{"formula": "LiIn5Se8", "sg": "R-3m", "xc": "G0W0 with spin-orbit coupling", "theoretical E_g [eV]": 0.81}
{"formula": "Au2 C2 Ta2 W1", "sg": "R3m", "xc": "DFT-r2SCAN", "theoretical E_g [eV]": 0.00}